Simulation summary

crystal, system, functional, remark, result
bare W(110), "reaction HfCl4 → HfCl3* + Cl* at a full inhibitor layer of butylphosphonic acid (bound by BuPO3H2 → PC4H10O3* + ½ H2; 5.4 per nm²), 1.48 nm² cell", r2SCAN+rVV10, "not checked against measurements; includes a rearrangement of the surface; the inhibitors move aside, over an unknown barrier", reaction energy (from the separated reactants to the adsorbed products) -0.35 eV
amorphous InGaZnO4 (cooled at 3 K/ps), "Ga atom (bonded to 4 O; 2.28 Å from the defect) at interstitial H (charge -1; as a hydroxyl; nearest metals Ga at 2.3 Å, Ga at 2.5 Å, In at 2.7 Å, In at 2.9 Å and Ga at 2.9 Å)", LAK on r2SCAN geometries, "such values missed their lab check; a learned potential made the glass; it may ionize in a larger cell; metals trap two of the electrons, and in HSE06 such forms are almost never as stable as charge +1; includes a lasting rearrangement of the glass", quadrupole coupling C_Q of ⁷¹Ga -21.2 MHz
bare anatase TiO2(101), "ordered monolayer of the carboxylic acid C13H26O2 (R-COOH → RCOO* + H*, R = dodecyl, H* on a surface anion), 2.58 molecules per nm², 1 per cell", rev-vdW-DF2, -, number of gauche bonds in the tails 0 per cell; mean number of bonds to the surface 2 per molecule; mean bond length from the molecule's O to the surface's Ti 2.08 Å
(111) facet of SrF2, "reaction Sr* + 2 F* + CH3OH(g) → Sr vacancy + SrF(OCH3)(g) + HF(g) at a top Sr atom (originally bonded to 7 F), lateral cell area of 1.29 nm²", RPBE//r2SCAN+rVV10, r2SCAN+rVV10 missed its lab check on which materials etch, overall reaction energy per atom removed 5.78 eV